First-principles data

We ran transition-state theory on r²SCAN+rVV10 on the reaction Mo(CO)6 → Mo(CO)5* + CO at a full inhibitor layer of HCOOH (bound by HCOOH + OH* → CHO2* + H2O; 4.1 per nm²), less one molecule per cell, on amorphous SiO2 with 4.1 OH per nm² (1.45 nm² cell, gas at 10 Pa) (remark: not checked against measurements; one patch of a glass that a learned potential made; the slab has a lower form; with estimated vibrations) and found that its log10(ν / s⁻¹) of the reaction out of the adsorbed state at 250 °C is 13.0 and its base-10 logarithm of the unimolecular rate constant from the adsorbed state in s⁻¹ at 250 °C is -4.8.

We ran PBEsol on wurtzite-type GaN with scandium substituted on 50% of the cation sites ((0001)-oriented film at +1% biaxial strain, single Ga₂₄Sc₂₄N₄₈ special quasirandom structure, monodomain) (remark: the same calculation in r2SCAN+rVV10 missed its lab check) and found that its d33,eff of a clamped film along the film normal is 27.12 pm/V.

When the gas-phase reaction AsH2(SiH3) → AsH2 + SiH3 is calculated with PBE0-D3(BJ), the bond strength as the dissociation enthalpy at T = 298 K is 268.7 kJ/mol and the reaction entropy at a temperature of 298 K and a pressure of 1 bar is 149 J/(mol K).

We ran ωB97X-D3(BJ) on gaseous hmds (name: bis(trimethylsilyl)aminyl radical) and found that its Hirshfeld spin population on each Si atom is 0.06 and its unpaired spin population on nitrogen from Hirshfeld analysis is 0.76.

When off-center Cl on Al's site in CuAl2 [I4/mcm] is calculated with PBEsol (remark: not checked against measurements), the defect formation energy relative to the lowest-energy Cl site at the Cu-rich limit where a native defect becomes spontaneous is 0.00 eV, the defect formation energy relative to the lowest-energy Cl site at the Al-rich limit where a native defect becomes spontaneous is 0.08 eV and the formation energy relative to the most stable Cl site, at the midpoint of the chemical potential range is 0.00 eV.

When dissociative electron attachment to gas-phase SiH₂FI yielding H⁻ and SiHFI is calculated with ωB97M-V//ωB97X-D3(BJ) (remark: not checked against measurements), the thermodynamic energy threshold E_thr at 0 K is 3.13 eV.

When the hydrolytic cleavage by liquid water of the Si–O bond in SiF₃-OSi(NH₂)₃ (a molecular model of SiO_xN_y) (pure water, 3 explicit water molecules added, associative alternative to the lowest pathway identified) is calculated with r²SCAN-D4/SMD//B3LYP-D4 (remark: this method missed its lab check), the largest free energy barrier at 25 °C measured from the reactants or any preceding minimum is 47.7 kJ/mol.

We ran r²SCAN+rVV10 on wurtzite GaN with Sc on 16.7% of the cation sites ((0001) film at +3% biaxial strain, one quasi-random Ga40Sc8N48 cell, uniform polarization reversal through the layered hexagonal structure) (remark: this method missed its lab check; real films switch at far lower fields) and found that its intrinsic E_c from the steepest slope of the path (forward) is 24.9 MV/cm and its intrinsic coercive field for backward switching, from the steepest slope of the energy path is 25.1 MV/cm.

We ran DD-r²SCAN on N on O's site next to interstitial H in monoclinic HfO2 [P21/c] (on the O site with 4 Hf neighbours at a mean 2.20 Å, net spin 1 μB at charge -1 and 0 μB at charge -2, in a metastable form at charge -1) (remark: one charge is never the lowest (negative U); the pair isn't bound at some charges; the host also self-traps holes; such barriers missed their lab check, and real ones can be far lower) and found that its Marcus barrier for hole capture in charge state -2 is 0.26 eV.

When the surface reaction CH₂CH_ads → CH₂_ads + CH_ads on TaSi₂(101̄2), Si termination is calculated with harmonic transition-state theory on r²SCAN+rVV10//rev-vdW-DF2 (remark: the same calculation in rev-vdW-DF2 missed its lab check on barriers; the surface itself rearranges), the base-10 logarithm of the per-site reverse rate constant in s⁻¹ at 300 °C and unit coverages is 3.0.

We ran HSE06 on Mo-substitutional Au in freestanding ML 2H-MoSe₂ (remark: such sites, shapes and spins missed their lab check) and found that its Bader charge on Au (q = 0) is 0.04 e, its shortest Au–Se interatomic distance at charge -1 is 2.45 Å, its Bader charge on Au (q = -1) is 0.04 e, its shortest Au–Se interatomic distance at charge -2 is 2.45 Å and its Bader charge on Au (q = -2) is 0.07 e.

We ran LDA on BaZrO₃ (perovskite) (single-domain R3̄c phase at 0 K, (111) thin film with +2% in-plane biaxial strain, axes a_pc ≤ b_pc ≤ c_pc, strain held fixed) (remark: not checked against measurements) and found that its secant permittivity along the film normal between ±1 MV/cm is 53.8, its induced OOP polarization at a bias field of 1 MV/cm is 4.68 μC/cm² and its dielectric energy storage density under a field of 1 MV/cm perpendicular to the film is 2.30 J/cm³.

When the wet chemical oxidation of the Si-Ge bond in SiGe (cluster model Si(OH)₃-GeH₃) by aqueous H₂O₂ (3 more waters included explicitly, 1 mol dm⁻³ etchant, oxidation proceeds stepwise) is calculated with LC-ωPBE-D3(BJ)/SMD//B3LYP-D4 (remark: this method missed its lab check), the Gibbs free energy of the reactant complex relative to the separated reactants at 25 °C is 23.5 kJ/mol, the relative Gibbs energy of the intermediate adduct (25 °C, separated reactants taken as zero) is 79.2 kJ/mol, the Gibbs energy of the second transition state relative to the separated reactants (Ge-O forms, Si-Ge breaks, O-O breaks and 2 H transfers, 25 °C) is 113.7 kJ/mol and the product-complex free energy at 25 °C, referenced to the free reactants is -447.2 kJ/mol.

When gaseous Al(EtCp)(CH3)2 is calculated with PBE0-D3(BJ), the μ_D is 1.29 D, the HOMO eigenvalue is -6.07 eV, the calculated HOMO-LUMO gap (E_LUMO − E_HOMO) is 5.77 eV, the vibrational energy at 0 K is 554.9 kJ/mol and the absolute entropy at 298 K and standard pressure is 470 J/(mol K).

When aqueous [Ce(C3H3O4)(OH)(H2O)6]²⁺ (square antiprismatic, singlet, ligand bound by 1 carboxyl O, protonated at carboxyl O; ligand, in any protonation state: malonate) is calculated with B3LYP-D4/C-PCM with no outer waters, the harmonic wavenumber of the highest-frequency mode is 3831 1/cm.

We ran r²SCAN-D4//ωB97X-D3(BJ) on the gas-phase dissociative electron attachment e⁻ + BCl2(OSiMe3) → BCl2 + OSiMe3⁻ (remark: not checked against measurements) and found that its thermodynamic energy threshold E_thr at 0 K is 3.37 eV.

We ran r²SCAN on an O atom (bonded to 2 In and 2 Ga; 3.82 Å from the defect) at interstitial H (charge -1; as a hydroxyl; nearest metals In at 2.6 Å, In at 2.7 Å, Ga at 2.8 Å, In at 2.8 Å and In at 3.0 Å) in a-InGaZnO₄ model prepared by cooling at 270 K/ps (remark: such values missed their lab check; a learned potential made the glass; metals trap two of the electrons, and in HSE06 such forms are almost never as stable as charge +1; includes a lasting rearrangement of the glass) and found that its ¹⁷O quadrupole coupling constant (C_Q) is 3.43 MHz and its η (EFG) is 0.77.

We ran PBEsol on Li-In co-doped wurtzite ZnO with 25% Li and 25% In on the cation sites (zero external stress, random alloy modelled by one Zn₂₄Li₁₂In₁₂O₄₈ SQS) (remark: the same calculation in r2SCAN+rVV10 missed its lab check; the gap is narrow, which makes responses unsure) and found that its ε_∞ perpendicular to c is 5.07 and its ε_∞,∥ is 5.26.

We ran PBEsol on Te-substituted anatase TiO₂ (1 Te on Ti sites per 8 formula units) (stress-free, space group Cm, the ideal anatase cell's axes a ≤ b, single domain at 0 K and fixed strain) (remark: the same calculation in r2SCAN+rVV10 missed its lab check; functionals disagree on whether it's polar; the cell is polar, so this may be a frozen ferroelectric's response; the gap is narrow, which makes responses unsure) and found that its dielectric constant along a between fields of ±1 MV/cm is 85.7, its polarization change ΔP along a under an applied field of 1 MV/cm is 7.50 μC/cm² and its W_st (1 MV/cm, E ∥ a) is 3.71 J/cm³.

When Ru₃YB₂ [P6/mmm] (r2SCAN-optimized geometry) is calculated with r²SCAN + Boltzmann transport with a constant mean free path (remark: this method missed its lab check; the bands' parts of the mean Hall coefficient nearly cancel, so unequal scattering could change even its sign), the low-field ordinary Hall constant at 295 K for a field applied along the a direction (positive if hole-like) is 0.290 ×10⁻¹⁰ m³/C, the ordinary weak-field Hall coefficient at 295 K with the field along the c axis (negative for electron-like carriers) is 0.382 ×10⁻¹⁰ m³/C and the ordinary Hall effect (OHE) coefficient averaged over orientations at 295 K (weak field, negative for electrons) is 0.321 ×10⁻¹⁰ m³/C.

We ran optB88-vdW//rev-vdW-DF2 on Ru(C6H6)(chd) adsorbed on Ru(10-15) (chd: 1,3-cyclohexadiene) (remark: the same calculation in rev-vdW-DF2 missed its lab check on binding energies; some starts fell apart, so it may be short-lived) and found that its ΔG of adsorption at 200 °C and a pressure of 10 Pa, harmonic adsorbate model is -2.49 eV, its ΔG of adsorption at 300 °C and a pressure of 10 Pa, harmonic adsorbate model is -2.19 eV and its ΔG of adsorption at 400 °C and a pressure of 10 Pa, harmonic adsorbate model is -1.90 eV.

When the addition reaction MoO₂F₂ + H₂O → MoO(OH)₂F₂ in the gas phase is calculated with transition-state theory with Eckart tunneling on PW6B95-D3(BJ)//ωB97X-D3(BJ) (remark: not checked against measurements; may be far slower at low pressure), the log₁₀ of the rate coefficient in cm³ molecule⁻¹ s⁻¹ at 100 °C in the high-pressure limit is -21.8, the log₁₀ of the rate coefficient in cm³ molecule⁻¹ s⁻¹ at 200 °C in the high-pressure limit is -20.2, the log₁₀ of the rate coefficient in cm³ molecule⁻¹ s⁻¹ at 300 °C in the high-pressure limit is -19.1 and the log₁₀ of the rate coefficient in cm³ molecule⁻¹ s⁻¹ at 400 °C in the high-pressure limit is -18.2.

We ran scalar-relativistic ωB97M-V on an isolated system of one neutral iodine atom and one neutral rhenium atom (lowest-lying state found, measured from the free-atom dissociation limit) (remark: not checked against measurements; lacks spin-orbit coupling, which matters here) and found that its V(r = 1.2 Å) is 136.1 eV, its V(r = 1.3 Å) is 91.00 eV, its V(r = 1.4 Å) is 60.14 eV, its V(r = 1.5 Å) is 39.56 eV, its V(r = 1.6 Å) is 25.61 eV and its V(r = 1.8 Å) is 9.409 eV.

When adsorbed (CH₃)₃CNH₂ on Si-terminated tetragonal WSi₂(112) is calculated with r²SCAN+rVV10//rev-vdW-DF2 (remark: the same calculation in rev-vdW-DF2 missed its lab check on binding energies), the ΔG of adsorption at 200 °C and a pressure of 10 Pa, harmonic adsorbate model is -0.23 eV, the ΔG of adsorption at 300 °C and a pressure of 10 Pa, harmonic adsorbate model is 0.04 eV and the ΔG of adsorption at 400 °C and a pressure of 10 Pa, harmonic adsorbate model is 0.30 eV.